| crystal | space group | system | theory | remark | result |
|---|---|---|---|---|---|
| IrCaSr<sub>2</sub> | Pnma, #62 | neutral Xe interstitial, 32-atom cell, from the pure elements | OFR2 | doubtful: it includes the strain energy of another functional's geometry | ΔE<sub>f</sub> 3.0 eV |
| AlPt<sub>4</sub>La<sub>2</sub>Ge<sub>3</sub> | P-4m2, #115 | - | optB86b-vdW | - | electronic DOS in a window of about ±0.4 eV centered on the Fermi energy 0.568 states/eV per atom |
| VWTa<sub>2</sub>S<sub>8</sub> | Imm2, #44 | neutral Ta-site vacancy, 24-atom cell | LDA | - | electronic DOS in a window of about ±0.4 eV centered on the Fermi energy 0.506 states/eV per atom |
| Ag2CdGeTeS3 | P1 | - | r²SCAN | - | formation enthalpy -0.4 eV atom⁻¹ |
| AgAu<sub>2</sub>Pd<sub>5</sub> | Pbam, #55 | Cu on the Ag site, 1 in 4 | r2SCAN+SOC | doubtful: it includes the strain energy of another functional's geometry | energy of substitution 0.0 eV |
| ZnMgS<sub>2</sub> | Pmn2<sub>1</sub>, #31 | (100) facet, 11.7 Å film | GGA-PBEsol | - | surface energy 0.5 J/m2 |
| Ir<sub>2</sub>TaZr | P4/mmm, #123 | (110) facet, 4.2 Å film | HSE12s | - | E<sub>vac</sub> − E<sub>F</sub> 4.0 eV |
| GaAl2N2P | P3m1 | (11-20) surface, 5.0 Å film | GGA-PBEsol | - | calculated direct gap E<sub>g</sub>,dir 0.900 eV |
| Ga<sub>2</sub>Ag<sub>2</sub>STe<sub>3</sub> | C2, #5 | neutral Ag-site vacancy, 32-atom cell, from the pure elements | r2SCAN+D3(BJ)-ATM | - | ΔE<sub>f</sub> 0.8 eV |
| CaFe2Ni3 | P6/mmm | neutral Fe vacancy, 36-atom cell | r2SCAN+rVV10 | - | electronic DOS in a window of about ±0.4 eV centered on the Fermi energy 0.522 states/eV per atom; spin polarization around the Fermi energy -48.97 %; net spin magnetic moment per cell 41.58 μB; maximum local spin moment 3.040 μB |
| BeZn4S3Te2 | R3m | (11-20) surface, 3.9 Å film | LDA | doubtful: it includes the strain energy of another functional's geometry | surface energy 0.3 J/m2 |
| L10 FeNi | P4/mmm | (110) surface, 10.5 Å film | LDA | doubtful | spin polarization around the Fermi energy -52.55 % |
| Al<sub>2</sub>GaInP<sub>4</sub> | I-42m, #121 | Zn on the Al site, 1 in 16 | MS0 | doubtful: it includes the strain energy of another functional's geometry | energy of substitution 2.1 eV |
| Pt<sub>3</sub>Fe<sub>2</sub>Mo | P4/mmm, #123 | - | r²SCAN | - | volume 14 A^3/atom |
| Ga<sub>9</sub>ZnMn<sub>2</sub> | Cm, #8 | close pair | CHGNet 0.3.0 (machine-learned potential) | - | binding energy E<sub>b</sub> of the defect pair (negative for attraction) 0.032 eV |
| CoFe<sub>2</sub>Ge | F-43m, #216 | Cu on the Fe site (next to 4 Fe and 4 Ge), 25% Cu | GGA-PBEsol | - | electronic DOS in a window of about ±0.4 eV centered on the Fermi energy 0.688 states/eV per atom; spin polarization around the Fermi energy -34.57 %; net spin magnetic moment per cell 9.227 μB; maximum local spin moment 2.614 μB |
| PtTa<sub>5</sub> | C2/m, #12 | (100) facet, 19.3 Å film | r2SCAN+SOC | doubtful: it includes the strain energy of another functional's geometry | surface energy 3.6 J/m2 |
| ZrHfCSi | P4/mmm, #123 | (110) facet, 7.5 Å film | r²SCAN | - | electronic DOS in a window of about ±0.2 eV centered on the Fermi energy 0.254 states/eV per atom |
| InZnPd<sub>2</sub> | Fm-3m, #225 | - | MS-PBEl | - | electronic DOS in a window of about ±0.4 eV centered on the Fermi energy 0.348 states/eV per atom |
| Sc<sub>5</sub>GeSe<sub>5</sub> | C2/m, #12 | (100) facet, 11.4 Å film | r2SCAN+SOC | - | electronic DOS in a window of about ±0.2 eV centered on the Fermi energy 0.349 states/eV per atom |
| La4N2O | R-3m | (11-20) surface, 5.4 Å film | r²SCAN | - | surface energy 0.9 J/m2 |
| AlTlPo<sub>2</sub> | I4/mcm, #140 | (101) facet, 10.7 Å film | HSE | - | E<sub>vac</sub> − E<sub>CBM</sub> 3.5 eV |
| InCuAgHf | F-43m, #216 | (110) facet, 9.2 Å film | optB88-vdW | doubtful: it includes the strain energy of another functional's geometry | surface energy 1.3 J/m2 |
| L12 Co<sub>3</sub>Ta | - | Sb on the Ta site, 12.5% Sb | SOGGA | - | electronic DOS in a window of about ±0.4 eV centered on the Fermi energy 1.134 states/eV per atom |